Calculated properties

r²SCAN predicts that an O atom (bonded to 2 In and 1 Zn; 3.77 Å from the defect) at an O vacancy (charge 0; the missing O was bonded to 2 In and 1 Zn; nearest metals In at 1.3 Å, In at 2.2 Å, Zn at 2.8 Å, Ga at 3.2 Å and In at 3.5 Å) in amorphous In-Ga-Zn oxide (In:Ga:Zn = 3:1:1) (remark: such values missed their lab check; a learned potential made the glass; includes a lasting rearrangement of the glass) has a quadrupole coupling C_Q of ¹⁷O of 4.34 MHz and a field-gradient asymmetry η of 0.45.
LAK on r2SCAN geometries predicts that an O atom (bonded to 3 In and 1 Zn; 2.46 Å from the defect) at an O vacancy (charge +2; the missing O was bonded to 4 In; nearest metals In at 2.2 Å, In at 2.4 Å, In at 2.4 Å, In at 2.4 Å and Zn at 3.6 Å) in a-In–Ga–Zn–O with cation ratio In:Ga:Zn = 5:1:3 (remark: such values missed their lab check; a learned potential made the glass; the sign means little, as η is near 1) has a quadrupole coupling C_Q of ¹⁷O of -2.70 MHz.
r2SCAN with semicore states predicts that an O atom (bonded to 3 Ga at 1.86 to 1.94 Å) (the 3rd highest in coupling of 3 such) in Ga₂O₃ (amorphous) (pristine, quenched model 2) (remark: such values missed their lab check; a learned potential made the glass) has a quadrupole coupling C_Q of ¹⁷O of 5.72 MHz.
LAK on r2SCAN geometries predicts that an O atom (bonded to 3 In and 1 Ga; 3.85 Å from the defect) at an O vacancy holding two H (charge +2; as one H on metal and a hydroxyl; the missing O was bonded to 4 In; nearest metals In at 2.1 Å, In at 2.2 Å, In at 2.3 Å, In at 2.6 Å and In at 3.6 Å) in amorphous indium-gallium oxide (2:1 In:Ga) (remark: such values missed their lab check; a learned potential made the glass) has a quadrupole coupling C_Q of ¹⁷O of -1.74 MHz.
r2SCAN with semicore states predicts that an O atom (bonded to 2 Ga and 2 Zn at 1.84 to 2.27 Å) in amorphous In-Ga-Zn oxide (In:Ga:Zn = 1:1:2) (defect-free, quenched sample 3) (remark: such values missed their lab check; a learned potential made the glass) has a quadrupole coupling C_Q of ¹⁷O of 5.63 MHz.
HSE06 on r2SCAN geometries gives an O atom (bonded to 2 Ga and 2 Zn; 3.23 Å from the defect) at interstitial H (charge +1; as a hydroxyl; nearest metals Zn at 2.4 Å, Zn at 2.5 Å, Zn at 2.7 Å, Ga at 2.9 Å and In at 2.9 Å) in amorphous In-Ga-Zn oxide (In:Ga:Zn = 1:3:6) (remark: such values missed their lab check; a learned potential made the glass) a quadrupole coupling C_Q of ¹⁷O of 2.77 MHz.
r²SCAN predicts that an O atom (bonded to 4 In; 2.77 Å from the defect) at an O vacancy (charge 0; the missing O was bonded to 3 In; nearest metals In at 1.7 Å, In at 2.0 Å, In at 2.1 Å, In at 3.7 Å and In at 3.7 Å) in amorphous indium-gallium oxide (3:1 In:Ga) (remark: such values missed their lab check; a learned potential made the glass; the structure isn't a minimum in HSE06; it may ionize in a larger cell) has a quadrupole coupling C_Q of ¹⁷O of -2.80 MHz and a field-gradient asymmetry η of 0.40.
LAK on r2SCAN geometries predicts that an O atom (bonded to 3 Ga; to 1 In and 2 Ga without the defect; 3.52 Å from the defect) at interstitial H (charge -1; as a hydroxyl; nearest metals In at 2.6 Å, In at 2.7 Å, In at 2.9 Å, In at 2.9 Å and Ga at 3.2 Å) in a-In–Ga–Zn–O with cation ratio In:Ga:Zn = 3:2:1 (remark: such values missed their lab check; a learned potential made the glass; it may ionize in a larger cell; metals trap two of the electrons, and in HSE06 such forms are almost never as stable as charge +1; the sign means little, as η is near 1) has a quadrupole coupling C_Q of ¹⁷O of -2.27 MHz.
r²SCAN predicts that an O atom (bonded to 1 In, 1 Ga and 1 Zn at 1.84 to 2.07 Å) in low-density a-InGaZnO₄ (ρ = 5.53 g/cm³) (pristine, quenched model 8) (remark: such values missed their lab check; a learned potential made the glass) has a quadrupole coupling C_Q of ¹⁷O of 5.34 MHz and a field-gradient asymmetry η of 0.61.
HSE06 on r2SCAN geometries predicts that an O atom (bonded to 2 In, 1 Ga and 1 Zn; to 2 In and 1 Ga without the defect; 2.13 Å from the defect) at an O vacancy (charge 0; the missing O was bonded to 3 In and 1 Ga; nearest metals In at 1.5 Å, In at 1.9 Å, Ga at 2.4 Å, In at 2.8 Å and Zn at 3.2 Å) in amorphous In-Ga-Zn oxide (In:Ga:Zn = 2:1:1) (remark: such values missed their lab check; a learned potential made the glass; includes a lasting rearrangement of the glass) has a quadrupole coupling C_Q of ¹⁷O of 4.37 MHz.
HSE06 on r2SCAN geometries gives an O atom (bonded to 2 In, 1 Ga and 1 Zn at 2.00 to 2.17 Å) in a-In–Ga–Zn–O with cation ratio In:Ga:Zn = 2:2:1 (pristine, quenched model 5) (remark: such values missed their lab check; a learned potential made the glass) a quadrupole coupling C_Q of ¹⁷O of 1.60 MHz.
LAK on r2SCAN geometries predicts that an O atom (bonded to 2 In and 2 Zn; 2.76 Å from the defect) at an O vacancy (charge +2; the missing O was bonded to 3 In and 1 Zn; nearest metals In at 2.1 Å, Zn at 2.5 Å, In at 2.6 Å, In at 2.6 Å and In at 3.5 Å) in amorphous indium-zinc oxide (1:1 In:Zn) (remark: such values missed their lab check; a learned potential made the glass; includes a lasting rearrangement of the glass) has a quadrupole coupling C_Q of ¹⁷O of 2.53 MHz.
r²SCAN predicts that an O atom (bonded to 4 In; 2.94 Å from the defect) (the lower in coupling of 2 such) at interstitial H (charge +1; as a hydroxyl; nearest metals In at 2.5 Å, In at 2.6 Å, In at 2.8 Å, Ga at 3.1 Å and In at 3.1 Å) in a-In–Ga–Zn–O with cation ratio In:Ga:Zn = 4:1:1 (remark: such values missed their lab check; a learned potential made the glass; the sign means little, as η is near 1) has a quadrupole coupling C_Q of ¹⁷O of -2.52 MHz and a field-gradient asymmetry η of 0.99.
LAK on r2SCAN geometries gives an O atom (bonded to 2 In and 2 Ga; 3.34 Å from the defect) at an O vacancy (charge 0; the missing O was bonded to 3 In and 1 Ga; nearest metals Ga at 1.8 Å, In at 1.8 Å, In at 2.2 Å, In at 2.5 Å and Ga at 3.3 Å) in amorphous indium-gallium oxide (1:1 In:Ga) (remark: such values missed their lab check; a learned potential made the glass) a quadrupole coupling C_Q of ¹⁷O of 2.70 MHz.
r²SCAN gives an O atom (neighbours Ga at 1.87 Å (which has 4 O), In at 2.17 Å (5 O), In at 2.21 Å (6 O); 2.96 Å from the defect) at an O vacancy (charge 0; the missing O was bonded to 1 In, 1 Ga and 2 Zn; nearest metals Ga at 1.7 Å, Zn at 1.8 Å, Zn at 1.9 Å, In at 2.6 Å and Ga at 3.3 Å) in a-In–Ga–Zn–O with cation ratio In:Ga:Zn = 3:1:2 (remark: such values missed their lab check; a learned potential made the glass) a quadrupole coupling C_Q of ¹⁷O of 3.83 MHz and a field-gradient asymmetry η of 0.39.
HSE06 on r2SCAN geometries predicts that an O atom (bonded to 2 Ga and 2 Zn; 3.89 Å from the defect) at an O vacancy holding two H (charge +2; as one H on metal and a hydroxyl; the missing O was bonded to 3 Ga; nearest metals Ga at 1.8 Å, Ga at 1.9 Å, Ga at 2.2 Å, Ga at 3.4 Å and Ga at 3.7 Å) in amorphous gallium-zinc oxide (5:1 Ga:Zn) (remark: such values missed their lab check; a learned potential made the glass) has a quadrupole coupling C_Q of ¹⁷O of 3.27 MHz.
LAK on r2SCAN geometries gives an O atom (of a hydroxyl; neighbours Ga at 1.97 Å (which has 4 O), Zn at 2.00 Å (4 O), Zn at 2.08 Å (4 O); H at 1.013 Å; 1.01 Å from the defect) at interstitial H (charge +1; as a hydroxyl; nearest metals Ga at 2.5 Å, Zn at 2.6 Å, Zn at 2.6 Å, Zn at 2.7 Å and Zn at 2.7 Å) in amorphous In-Ga-Zn oxide (In:Ga:Zn = 1:3:2) (remark: such values missed their lab check; a learned potential made the glass; the sign means little, as η is near 1) a quadrupole coupling C_Q of ¹⁷O of -3.78 MHz and a field-gradient asymmetry η of 0.81.
LAK on r2SCAN geometries gives an O atom (bonded to 2 In, 1 Ga and 1 Zn; to 2 In and 1 Ga without the defect; 2.76 Å from the defect) at an O vacancy holding one H (charge +1; as H on metal; the missing O was bonded to 1 In, 1 Ga and 2 Zn; nearest metals Zn at 1.8 Å, Zn at 2.1 Å, In at 2.5 Å, Ga at 2.9 Å and Zn at 3.4 Å) in amorphous In-Ga-Zn oxide (In:Ga:Zn = 4:2:3) (remark: such values missed their lab check; a learned potential made the glass) a quadrupole coupling C_Q of ¹⁷O of -3.16 MHz.
LAK on r2SCAN geometries gives an O atom (bonded to 3 Ga at 1.85 to 1.90 Å) (the lower in coupling of 2 such) in a-In–Ga–Zn–O with cation ratio In:Ga:Zn = 1:2:1 (pristine, quenched model 4) (remark: such values missed their lab check; a learned potential made the glass) a quadrupole coupling C_Q of ¹⁷O of 4.79 MHz.
LAK on r2SCAN geometries predicts that an O atom (bonded to 4 In; 2.90 Å from the defect) at an O vacancy holding one H (charge +1; as H on metal; the missing O was bonded to 3 In; nearest metals In at 2.2 Å, In at 2.2 Å, In at 2.3 Å, In at 3.8 Å and In at 3.8 Å) in In₂O₃ (amorphous) (remark: such values missed their lab check; a learned potential made the glass) has a quadrupole coupling C_Q of ¹⁷O of -1.94 MHz.
HSE06 on r2SCAN geometries gives an O atom (bonded to 3 In and 1 Zn; 2.81 Å from the defect) (the lower in coupling of 2 such) at an O vacancy holding one H (charge +1; as H on metal; the missing O was bonded to 4 In; nearest metals In at 2.2 Å, In at 2.3 Å, In at 2.5 Å, In at 2.7 Å and Zn at 2.9 Å) in amorphous indium-zinc oxide (5:1 In:Zn) (remark: such values missed their lab check; a learned potential made the glass; the sign means little, as η is near 1) a quadrupole coupling C_Q of ¹⁷O of 2.53 MHz.
r²SCAN gives an O atom (bonded to 3 In at 2.06 to 2.09 Å) in amorphous indium-zinc oxide (1:2 In:Zn) (pristine, quenched model 2) (remark: such values missed their lab check; a learned potential made the glass) a quadrupole coupling C_Q of ¹⁷O of 5.23 MHz and a field-gradient asymmetry η of 0.20.
LAK on r2SCAN geometries gives an O atom (bonded to 2 Ga and 1 Zn; 2.55 Å from the defect) at interstitial H (charge -1; as H on metal; nearest metals Ga at 1.6 Å, Zn at 1.8 Å, Zn at 2.8 Å, Ga at 2.9 Å and Ga at 2.9 Å) in amorphous gallium-zinc oxide (1:2 Ga:Zn) (remark: such values missed their lab check; a learned potential made the glass; usually not the lowest form at this charge) a quadrupole coupling C_Q of ¹⁷O of -4.71 MHz.
HSE06 on r2SCAN geometries predicts that an O atom (bonded to 1 Ga and 3 Zn; 2.87 Å from the defect) at an O vacancy holding two H (charge +2; as one H on metal and a hydroxyl; the missing O was bonded to 2 Ga and 1 Zn; nearest metals Ga at 1.8 Å, Zn at 1.9 Å, Ga at 2.0 Å, Ga at 3.2 Å and Ga at 3.4 Å) in a-In–Ga–Zn–O with cation ratio In:Ga:Zn = 1:1:4 (remark: such values missed their lab check; a learned potential made the glass) has a quadrupole coupling C_Q of ¹⁷O of -3.37 MHz.